compound	space group	functional	remark	highest optical phonon frequency at Γ [1/cm]
NbNi2	Fd-3m	HSE	without LO-TO splitting	385
LiTaOsGe	F-43m	WC	without LO-TO splitting	436